crystal; space group; method; result
Ag3GaLa; Cmcm; r2SCAN; product of resistivity and electron mean free path along the least favourable axis 18.7 ×10⁻¹⁶ Ω m²
S8Ta4W; P63/mmc; r2SCAN; formation energy -1.1 eV/atom
Cl6HgSbV; P312; r2SCAN+U+rVV10; average spin moment per V atom including induced moments 2 μB
Ag3InZn4; Pmma; r2SCAN; "reflectance at 450 nm 80 %; reflectance at 550 nm 78 %; reflectance at 633 nm 77 %; reflectance at 650 nm 77 %"
Sr2MgAu3Sn4; P-4m2; r2SCAN; "Sr-4d N(E_F) per eV per Sr atom 0.26; Au-5d N(E_F) per eV per Au atom 0.10; Sn-5s N(E_F) per eV per Sn atom 0.052; Sn-5p N(E_F) per eV per Sn atom 0.53"
Pb2S4Sn; Cmmm; r2SCAN shifted to the HSE06 gap with spin–orbit coupling; "real part of the refractive index for E ∥ a at 589 nm 3.72; b-axis refractive index at 589 nm 3.52; refractive index along the c axis at 589 nm 3.41"
CdGa2Te2Se2; C2; r2SCAN+rVV10; "mean atoms-in-molecules (AIM) charge on Cd 0.69 e; mean atoms-in-molecules (AIM) charge on Ga 0.88 e; mean atoms-in-molecules (AIM) charge on Te -0.47 e; mean atoms-in-molecules (AIM) charge on Se -0.75 e"
GdCrOS2; C2/m; r2SCAN; "number of 5d electrons per gadolinium atom in filled states 1.3; VBM-referenced center of mass of the occupied Gd 5d partial DOS -3.93 eV; number of 4f electrons per gadolinium atom in filled states 7.1; VBM-referenced center of mass of the occupied Gd 4f partial DOS -4.64 eV; number of 3d electrons per chromium atom in filled states 4.4; VBM-referenced center of mass of the occupied Cr 3d partial DOS -2.52 eV"